We ran r2SCAN+rVV10 on KLiBa2Th4N3F13 [No. 65] and found that its formation energy is -3.73 eV per atom.

We ran DD-r2SCANH with spin-orbit coupling on GaTeCl [No. 62] and found that its theoretical band gap is 3.46 eV.

When Mo2TcSi [No. 131] is calculated with r2SCAN+rVV10, the volume is 14.2 Å³ per atom.

When KSc21B24Sb6N6 [No. 189] is calculated with r2SCAN, the formation energy is -1.09 eV per atom.

We ran r2SCAN on Lu7Pt16Cu7BeAl [No. 44] and found that its density is 15.91 g/cm³, its cohesive energy is 5.76 eV/atom and its states at Fermi level is 0.187 per eV per atom.

When BaPtSi [No. 198] is calculated with PBEsol, the shear modulus is 29 GPa and the Young's modulus is 79 GPa.

When cesium monoantimonide (CsSb) [No. 63] is calculated with HSE06+D3, the theoretical band gap is 0.00 eV. Experimentally, CsSb (P212121) has a band gap of 0.8 eV.

When GeSeS [No. 59] is calculated with the study of doping limits (r2SCAN+rVV10, against HSE06's band edges), the n-type doping limit below the conduction-band bottom is -0.33 eV.

When Pt5Au [No. 59] is calculated with r2SCAN (remark: the magnetic order is undecided), the largest atomic moment is 0.23 μB, the magnetisation is 0.12 T, the size of the spin polarisation at Fermi level is 13 % and the lead of parallel spins over the best other order is 0.0 meV per magnetic atom.

When CdBe4PoTe4 [Imm2] is calculated with r2SCAN+rVV10, the formation energy is -0.38 eV per atom.

We ran r2SCAN on Ba2Ag(PO4)2 [No. 12] and found that its density is 4.38 g/cm³, its energy above competing phases is -6 meV/atom and its cohesive energy is 5.39 eV/atom.

When Dy2CdO2(BH4)2Br2 [No. 147] is calculated with r2SCAN+rVV10, the formation energy is -1.18 eV per atom.

When Ca4Tc5O20 [C2/c] is calculated with r2SCAN, the density is 4.09 g/cm³, the energy above competing phases is 20 meV/atom, the cohesive energy is 5.44 eV/atom and the states at Fermi level is 0.25 per eV per atom.

We ran r2SCAN+rVV10 on ZnGa2SnN4 [No. 31] and found that its magnetic moment is 0.00 μB per atom.

When SrNb2O4 [Pnma] is calculated with r2SCAN, the bulk modulus is 177 GPa.

We ran r2SCAN on a La2RuAl3(10-10) slab [No. 194] and found that its surface energy is 1.09 J/m².